Simulation summary

Formula	Space group	Functional	Remark	Theoretical direct gap E_g^dir [eV]
CaNd4S5F4	P4/nmm, no. 129	DFT (r2SCAN)	4f levels left out	1.52